DFT results

- iron gallium molybdenum oxide FeGa7Mo8O32 [Fmm2]: r2SCAN+U volume 10.7 Å³ per atom
- strontium titanium oxide SrTi2O5 [Pmmn], (001) surface: r²SCAN ionization potential 5.44 eV
- Ca4Ta6O19 [I23]: r²SCAN density 6.49 g/cm³, energy above competing phases 116 meV/atom, cohesive energy 6.96 eV/atom
- strontium zinc nickel oxide Sr23ZnNi24O72 [Cm], without spin polarization: r2SCAN+U volume 12.0 Å³ per atom
- Ta2Ga intermetallic [I4/mcm], (332) surface: r²SCAN surface energy 2.59 J/m²
- KCu7P8N16 [I-4], without spin polarization: B3LYP formation energy -0.12 eV per atom
- Li3Ba2MgSb4 [P-4m2]: r2SCAN+rVV10 formation energy -0.98 eV per atom
- Ti2VMo2 intermetallic [R-3m], (01-18) surface: r²SCAN surface energy 2.45 J/m²
- titanium nickel antimonide Ti3Ni4Sb4 [I-42m]: r²SCAN density 7.16 g/cm³, energy above competing phases -127 meV/atom, cohesive energy 4.52 eV/atom
- Fe6CoAl intermetallic [P4/mmm]: r²SCAN calculated band gap 0.00 eV
- chalcopyrite CuGaS2: HSE06 calculated least direct gap 2.20 eV, calculated band gap with spin-orbit coupling 2.20 eV [experiment: band gap 2.5 eV (chalcopyrite), band gap 2.38 eV (chalcopyrite, 298 K)]
- copper hafnium telluride Cu4HfTe4 [I-42m]: HSE06 calculated least direct gap 2.25 eV, calculated band gap with spin-orbit coupling 1.87 eV
- HgIn4Te2Se (111) [P2/m]: r2SCAN+rVV10 work function 4.30 eV
- calcium beryllium phosphide CaBe2P2 [P-3m1]: r²SCAN density 2.49 g/cm³, energy above competing phases -121 meV/atom, cohesive energy 4.16 eV/atom
- Th2Co2Tl intermetallic [P4/mbm]: r²SCAN net magnetic moment 0.00 μB per atom
- strontium copper silicide SrCu2Si2 [I4/mmm], (112) surface: r²SCAN work function 3.86 eV
- yttrium bismuth sulfide Y6BiS3 [P2_1/m]: r²SCAN (remark: the magnetic order is undecided) largest atomic moment 0.14 μB, magnetisation 0.05 T, size of the spin polarisation at Fermi level 7 %
- TiGeSi [Fdd2]: r²SCAN shear modulus 106 GPa, Young's modulus 253 GPa
- PdZn4 intermetallic [I4/m], (231) surface: r²SCAN work function 4.42 eV
- mercury cadmium zinc selenide Hg2Cd2ZnSe5 [I-4m2]: HSEsol calculated band gap 0.70 eV
- PbSnTe2 [R-3m]: the study of doping limits (r2SCAN+rVV10, against HSE06's band edges) n-type doping limit below the conduction-band bottom 0.268 eV, p-type doping limit above the valence-band top -0.56 eV
- titanium zinc carbide Ti3Zn3C [Fd-3m]: r²SCAN density 6.15 g/cm³, energy above competing phases -11 meV/atom, cohesive energy 4.25 eV/atom, states at Fermi level 0.52 per eV per atom
- silver magnesium gallium sulfide AgMg2GaS4 [Pmn2_1]: G0W0 with spin-orbit coupling calculated band gap 3.93 eV
- platinum titanium silicide Pt2TiSi [Cmcm]: r²SCAN formation energy -0.94 eV per atom
- scandium germanide ScGe2 [Cmcm], (111) surface: r²SCAN (remark: on (111), next to Ge and Sc) barrier to splitting adsorbed H2 in r2SCAN 0.89 eV, barrier to splitting gaseous H2 in r2SCAN 0.696 eV, energy of H2's fragments side by side in r2SCAN 0.19 eV, transition-state energy for splitting H2 in r2SCAN 0.70 eV
- bismuth magnesium telluride Bi2MgTe4 [R-3m], (0001) surface: band alignment in G0W0 (on r2SCAN's bands) ionisation energy by G0W0 at the most stable face 5.50 eV, electron affinity by G0W0 4.38 eV
- lutetium vanadium oxide LuVO4 [Cmcm]: r²SCAN density 5.61 g/cm³, energy above competing phases 77 meV/atom, cohesive energy 6.56 eV/atom [experiment: LuVO4 (zircon type, I41/amd): density 6.23 g/cm³]
- CeRhGa intermetallic [Pnma], (101) surface: r²SCAN work function 2.55 eV
- CaLaZn4 [Imm2]: r2SCAN+rVV10 volume 21.2 Å³ per atom
- BaCu2Te2 [Pnma]: the study of doping limits (r2SCAN+rVV10, against HSE06's band edges) n-type doping limit below the conduction-band bottom 1.05 eV, p-type doping limit above the valence-band top -0.66 eV
- rubidium lutetium oxide RbLuO2 [R-3m]: r²SCAN calculated band gap 3.80 eV
- AgMoO2(AsO4) [Pnma]: r²SCAN net magnetic moment 0.00 μB per atom